monoclinic strontium carbonate in #15 by r²SCAN → enthalpy of formation -2.15 eV/atom; vs lab value: SrCO3 (Pnma): formation enthalpy -1220.1 kJ/mol (298 K)
trigonal Na2Mn3SiO6 in #162 by r²SCAN+U, by a search for non-collinear orders → M_tot (noncollinear) 0.00 μB per formula unit
V2ZnSi3 in C2 by r²SCAN → enthalpy of formation -0.27 eV/atom
Fe2ZnAl3 in I4122, (102) surface by r²SCAN → specific surface energy 1.74 J m-2